Calculated properties

the reaction vtms* → Si(CH3)2(CHCH2)* + CH3* on Al/Cu-terminated η2-CuAl(001) (axes b < c < a), vtms: vinyltrimethylsilane, SiC5H12; harmonic transition-state theory on optB88-vdW//rev-vdW-DF2 (remark: the same calculation in rev-vdW-DF2 missed its lab check on barriers); base-10 logarithm of the forward reaction rate constant in s⁻¹ at 200 °C: -4.2; base-10 logarithm of the forward reaction rate constant in s⁻¹ at 300 °C: -1.3; base-10 logarithm of the forward reaction rate constant in s⁻¹ at 400 °C: 0.8; log10 k$_{b}$ (s⁻¹ per site, unit coverages) at 300 °C: -3.4; log₁₀ of the surface reaction probability per collision from the gas phase at 300 °C: -3.6
cyclo[CH$_{2}$CH$_{2}$CH$_{2}$CH$_{2}$CH]* → cyclo[CH$_{2}$CH$_{2}$CH$_{2}$CHCH]* + H* on Hf/N-terminated HfN(100); harmonic transition-state theory on rev-vdW-DF2 (remark: this method missed its lab check on barriers); base-10 logarithm of the forward reaction rate constant in s⁻¹ at 200 °C: 3.7; base-10 logarithm of the forward reaction rate constant in s⁻¹ at 300 °C: 5.4; base-10 logarithm of the forward reaction rate constant in s⁻¹ at 400 °C: 6.5; log10 k$_{b}$ (s⁻¹ per site, unit coverages) at 300 °C: 5.9
reaction Rh(C2H4)2(acac)* → Rh(CH3C(O)CHC(CH2)O)(C2H4)2* + H* on Rh(211) precovered with 7.9 O per nm², 1.78 nm² cell, acac: acetylacetonate; harmonic transition-state theory on r²SCAN+rVV10//rev-vdW-DF2 (remark: the same calculation in rev-vdW-DF2 missed its lab check on clean surfaces' barriers; the surface itself rearranges; the slab's lower magnetic state isn't used; may be too fast, as any rise to the separated fragments isn't counted); base-10 logarithm of the forward reaction rate constant in s⁻¹ at 200 °C: -1.7; base-10 logarithm of the forward reaction rate constant in s⁻¹ at 300 °C: 0.7; base-10 logarithm of the forward reaction rate constant in s⁻¹ at 400 °C: 2.5
reaction Ru(C6H6)(tmm)* → Ru(C6H6)* + tmm* on Ru(0001) precovered with 3.1 tmm per nm², 1.59 nm² cell, tmm: trimethylenemethane; harmonic transition-state theory on RPBE//rev-vdW-DF2 (remark: only an estimate, as no saddle converged; may be too fast, as any rise to the separated fragments isn't counted; the reactant is unbound in this method, so this means little); base-10 logarithm of the forward reaction rate constant in s⁻¹ at 200 °C: -64.2; base-10 logarithm of the forward reaction rate constant in s⁻¹ at 300 °C: -50.6; base-10 logarithm of the forward reaction rate constant in s⁻¹ at 400 °C: -41.1
reaction HCOOH* → COOH* + H* on Ir(211) precovered with 1.6 hfac per nm², 1.82 nm² cell, hfac: hexafluoroacetylacetonate; harmonic transition-state theory on r²SCAN+rVV10//rev-vdW-DF2 (remark: the same calculation in rev-vdW-DF2 missed its lab check on clean surfaces' barriers; the barrier may be too high, as the path starts above the reactants' lowest state; the path may rise further; only an estimate, as no saddle converged); base-10 logarithm of the forward reaction rate constant in s⁻¹ at 200 °C: 6.8; base-10 logarithm of the forward reaction rate constant in s⁻¹ at 300 °C: 7.7; base-10 logarithm of the forward reaction rate constant in s⁻¹ at 400 °C: 8.4; log10 k$_{b}$ (s⁻¹ per site, unit coverages) at 300 °C: -0.6
Si$_{2}$Cl$_{6}$* dissociation to SiCl$_{2}$SiCl$_{3}$* + Cl* over Br-precovered (8.8 nm⁻²), Si-terminated C54-TiSi$_{2}$(111), supercell area of 1.36 nm²; harmonic transition-state theory on r²SCAN+rVV10//rev-vdW-DF2 (remark: the same calculation in rev-vdW-DF2 missed its lab check on clean surfaces' barriers; the surface itself rearranges; the layer rearranges into a lower form than its reference; the layer has a lower arrangement that the search missed; the barrier may be too high, as the path starts above the reactants' lowest state; counts from the reactant's rearranged layer; the top may be too high, as its layer is in a higher form than the reactant's; the search may have missed a lower arrangement of the layer; may include a further rebuilding of the surface; the layer is metastable; the barrier may be too low, as DFT didn't follow the whole path; may be too fast, as any rise to the separated fragments isn't counted); base-10 logarithm of the forward reaction rate constant in s⁻¹ at 200 °C: -23.3; base-10 logarithm of the forward reaction rate constant in s⁻¹ at 300 °C: -17.0; base-10 logarithm of the forward reaction rate constant in s⁻¹ at 400 °C: -12.5
the reaction Mo(N(CH3)2)4* → Mo(CH3NCH2)(N(CH3)2)3* + H* on Si-terminated tetragonal MoSi2(112) precovered with 19.4 Mo per nm², 1.65 nm² cell; harmonic transition-state theory on RPBE//rev-vdW-DF2 (remark: may be too fast, as any rise to the separated fragments isn't counted); base-10 logarithm of the forward reaction rate constant in s⁻¹ at 200 °C: 8.9; base-10 logarithm of the forward reaction rate constant in s⁻¹ at 300 °C: 9.6; base-10 logarithm of the forward reaction rate constant in s⁻¹ at 400 °C: 10.1; log₁₀ of the surface reaction probability per collision from the gas phase at 300 °C: 0.0
Mo(CH$_{2}$CHCH$_{2}$)$_{4}$(ads) → Mo(CH$_{2}$CHCH$_{2}$)$_{3}$(CH$_{2}$CHCH)(ads) + H(ads) on Mo(110) at an O precoverage of 11.4 nm⁻², supercell area of 1.75 nm²; harmonic transition-state theory on rev-vdW-DF2 (remark: this method missed its lab check on clean surfaces' barriers; the layer has a lower arrangement that the search missed; the layer rearranges into a higher form than its reference, and a lower one may exist; a lower path may have been missed; may be too fast, as any rise to the separated fragments isn't counted); base-10 logarithm of the forward reaction rate constant in s⁻¹ at 200 °C: 0.3; base-10 logarithm of the forward reaction rate constant in s⁻¹ at 300 °C: 2.5; base-10 logarithm of the forward reaction rate constant in s⁻¹ at 400 °C: 4.2; log10(reaction probability per collision from the gas) at 300 °C, site blocking by the layer ignored: -5.8
CH$_{3}$CH(CH$_{3}$)NCHCH* → CH$_{3}$C(CH$_{3}$)NCHCH* + H* on the Al-terminated NiAl(100) surface; harmonic transition-state theory on rev-vdW-DF2 (remark: this method missed its lab check on barriers); base-10 logarithm of the forward reaction rate constant in s⁻¹ at 200 °C: 4.9; base-10 logarithm of the forward reaction rate constant in s⁻¹ at 300 °C: 6.2; base-10 logarithm of the forward reaction rate constant in s⁻¹ at 400 °C: 7.1; log10 k$_{b}$ (s⁻¹ per site, unit coverages) at 300 °C: 7.0
the reaction SiClF* → SiCl* + F* on Co/Si-terminated CoSi2(110); harmonic transition-state theory on RPBE//rev-vdW-DF2; base-10 logarithm of the forward reaction rate constant in s⁻¹ at 200 °C: 5.3; base-10 logarithm of the forward reaction rate constant in s⁻¹ at 300 °C: 6.6; base-10 logarithm of the forward reaction rate constant in s⁻¹ at 400 °C: 7.5; log10 k$_{b}$ (s⁻¹ per site, unit coverages) at 300 °C: 4.0
HfSi(210) surface reaction SiHF$_{2}$* → SiHF* + F* (Si-terminated slab, cell edges b < c < a); harmonic transition-state theory on optB88-vdW//rev-vdW-DF2 (remark: the same calculation in rev-vdW-DF2 missed its lab check on barriers); base-10 logarithm of the forward reaction rate constant in s⁻¹ at 200 °C: 10.3; base-10 logarithm of the forward reaction rate constant in s⁻¹ at 300 °C: 10.7; base-10 logarithm of the forward reaction rate constant in s⁻¹ at 400 °C: 11.0; log10 k$_{b}$ (s⁻¹ per site, unit coverages) at 300 °C: 8.4
decomposition of surface-bound CHNH$_{2}$ to surface-bound NH$_{2}$ and CH on aluminum-terminated Ni$_{2}$Al$_{3}$(10$\bar{1}$1); harmonic transition-state theory on RPBE//rev-vdW-DF2; base-10 logarithm of the forward reaction rate constant in s⁻¹ at 200 °C: 4.5; base-10 logarithm of the forward reaction rate constant in s⁻¹ at 300 °C: 6.2; base-10 logarithm of the forward reaction rate constant in s⁻¹ at 400 °C: 7.3; log10 k$_{b}$ (s⁻¹ per site, unit coverages) at 300 °C: -12.3
reaction Al(N(CH3)2)(CH3O)* → Al(N(CH3)2)* + CH3O* on Al-terminated D023-ZrAl3(110); harmonic transition-state theory on r²SCAN+rVV10//rev-vdW-DF2 (remark: the same calculation in rev-vdW-DF2 missed its lab check on barriers); base-10 logarithm of the forward reaction rate constant in s⁻¹ at 200 °C: 4.6; base-10 logarithm of the forward reaction rate constant in s⁻¹ at 300 °C: 6.1; base-10 logarithm of the forward reaction rate constant in s⁻¹ at 400 °C: 7.2; log10 k$_{b}$ (s⁻¹ per site, unit coverages) at 300 °C: 7.1
reaction C6H6* → cyclo[CCHCHCHCHCH]* + H* on Si/Ti-terminated Ti5Si3(0001); harmonic transition-state theory on r²SCAN+rVV10//rev-vdW-DF2 (remark: the same calculation in rev-vdW-DF2 missed its lab check on barriers; run without spin, with rev-vdW-DF2's change with spin added; the program warned about an electronic state); base-10 logarithm of the forward reaction rate constant in s⁻¹ at 200 °C: 3.2; base-10 logarithm of the forward reaction rate constant in s⁻¹ at 300 °C: 4.9; base-10 logarithm of the forward reaction rate constant in s⁻¹ at 400 °C: 6.1; log10 k$_{b}$ (s⁻¹ per site, unit coverages) at 300 °C: -2.9; log₁₀ of the surface reaction probability per collision from the gas phase at 300 °C: 0.0
reaction TaH2(NH2)Cp2* → TaH2Cp2* + NH2* on N-terminated ε-TaN(10-11); harmonic transition-state theory on r²SCAN+rVV10//rev-vdW-DF2 (remark: the same calculation in rev-vdW-DF2 missed its lab check on barriers; the barrier may be too low, as DFT didn't follow the whole path); base-10 logarithm of the forward reaction rate constant in s⁻¹ at 200 °C: 1.4; base-10 logarithm of the forward reaction rate constant in s⁻¹ at 300 °C: 3.6; base-10 logarithm of the forward reaction rate constant in s⁻¹ at 400 °C: 5.1
splitting of SiH$_{3}$N(CH$_{3}$)$_{2}$* into N(CH$_{3}$)$_{2}$* and SiH$_{3}$* on the silicon-terminated (110) face of Mo$_{3}$Si already carrying 17.7 adsorbed molybdenum atoms per square nanometer, supercell area of 1.35 nm²; harmonic transition-state theory on rev-vdW-DF2 (remark: this method missed its lab check on clean surfaces' barriers; it may split as it lands; may be too fast, as any rise to the separated fragments isn't counted; further bonds break past the saddle); base-10 logarithm of the forward reaction rate constant in s⁻¹ at 200 °C: 12.4; base-10 logarithm of the forward reaction rate constant in s⁻¹ at 300 °C: 12.7; base-10 logarithm of the forward reaction rate constant in s⁻¹ at 400 °C: 12.8
reaction Pt(CH3)3(Cp)* → Pt(CH3)2(Cp)* + CH3* on Si-terminated PtSi(011) (axes b < a < c) precovered with 5.7 I per nm², supercell area of 1.58 nm²; harmonic transition-state theory on rev-vdW-DF2 (remark: this method missed its lab check on clean surfaces' barriers; the surface itself rearranges; may be too fast, as any rise to the separated fragments isn't counted); base-10 logarithm of the forward reaction rate constant in s⁻¹ at 200 °C: 0.7; base-10 logarithm of the forward reaction rate constant in s⁻¹ at 300 °C: 2.8; base-10 logarithm of the forward reaction rate constant in s⁻¹ at 400 °C: 4.2; log10(reaction probability per collision from the gas) at 300 °C, site blocking by the layer ignored: -11.9
BH$_{3}$(a) → BH$_{2}$(a) + H(a) on the Pt(111) facet; harmonic transition-state theory on r²SCAN+rVV10//rev-vdW-DF2 (remark: the same calculation in rev-vdW-DF2 missed its lab check on barriers; the saddle is mainly another motion than the bond's breaking; further bonds break past the saddle); base-10 logarithm of the forward reaction rate constant in s⁻¹ at 200 °C: 12.7; base-10 logarithm of the forward reaction rate constant in s⁻¹ at 300 °C: 12.8; base-10 logarithm of the forward reaction rate constant in s⁻¹ at 400 °C: 12.9; log10 k$_{b}$ (s⁻¹ per site, unit coverages) at 300 °C: 10.1; log₁₀ of the surface reaction probability per collision from the gas phase at 300 °C: 0.0
elementary step Ru(OH)* → RuO* + H* at the Al/Ru-terminated (110) surface of RuAl; harmonic transition-state theory on r²SCAN+rVV10//rev-vdW-DF2 (remark: the same calculation in rev-vdW-DF2 missed its lab check on barriers; the slab's lower magnetic state isn't used); base-10 logarithm of the forward reaction rate constant in s⁻¹ at 200 °C: 1.5; base-10 logarithm of the forward reaction rate constant in s⁻¹ at 300 °C: 3.3; base-10 logarithm of the forward reaction rate constant in s⁻¹ at 400 °C: 4.5; log10 k$_{b}$ (s⁻¹ per site, unit coverages) at 300 °C: 2.8